a-SiO2 slab with 4.1 surface OH per nm², (cyclopentadienyl)tris(dimethylamido)hafnium adsorbed on a full inhibitor layer of HCOOH (bound by HCOOH + OH* → CHO2* + H2O; 4.1 per nm²), less one molecule per cell,, supercell area 1.45 nm², p_gas = 10 Pa; transition-state theory on HSE06-D3(BJ)//r2SCAN+rVV10 (remark: not checked against measurements; one patch of a glass that a learned potential made; the slab has a lower form; with estimated vibrations); log10 of the equilibrium site occupancy (fraction of sites) by the intact molecule at 250 °C, neglecting reactions -6.2